Ba6Se5 (space group C2/m, No. 12)
functional: r2SCAN+rVV10
distance between the nearest barium and selenium atoms: 3.22 Å

ZrK2S4 (space group Pbca, No. 61)
functional: r2SCAN+rVV10
dNN(S–S): 2.11 Å
distance between the nearest zirconium and sulfur atoms: 2.51 Å
distance between the nearest potassium and sulfur atoms: 3.05 Å

UNTe (space group P4/nmm, No. 129)
functional: r²SCAN
distance between the nearest uranium and nitrogen atoms: 2.26 Å
distance between the nearest uranium and tellurium atoms: 3.24 Å

Sc6InAs2Te3 (space group C2/m)
functional: r²SCAN
distance between the nearest scandium and arsenic atoms: 2.70 Å
distance between the nearest scandium and indium atoms: 2.86 Å
distance between the nearest scandium and tellurium atoms: 2.90 Å

In2Ag3Ba3 (space group Cmcm, No. 63)
functional: r²SCAN
distance between the nearest silver and indium atoms: 2.89 Å
distance between the nearest barium and silver atoms: 3.43 Å

In2Sc3Se6 (space group C2/m, No. 12)
functional: r2SCAN+rVV10
distance between the nearest scandium and selenium atoms: 2.68 Å
distance between the nearest indium and selenium atoms: 3.00 Å

UAu2Si2 (space group I4/mmm)
functional: r²SCAN
dNN(Si–Si): 2.32 Å
distance between the nearest gold and silicon atoms: 2.56 Å
distance between the nearest uranium and silicon atoms: 3.22 Å

Ag4Pd2La3 (space group C2/m, No. 12)
functional: r²SCAN
dNN(Ag–Ag): 2.73 Å
distance between the nearest palladium and silver atoms: 2.76 Å
distance between the nearest lanthanum and palladium atoms: 3.10 Å